First-principles data

Within PBEsol, a (100)-oriented tetragonal Cu4Zn5 surface in I4/mmm (slab thickness = 7.9 Å) is found to have a work function of 4.2 eV.
a (10-10)-oriented rhombohedral Sc4PtNi2Au surface in R-3m (slab thickness = 5.3 Å) was studied in HSE03, where its work function equals 3.4 eV.
The (11-20) surface of TaW2MoP4 in P-6m2 (8.1 Å film) was studied in HSE06, where its work function equals 4.6 eV.
Within HISS, a (100) film of SrMg2PtGa (about 9 Å thick) is found to have a work function of 3.4 eV.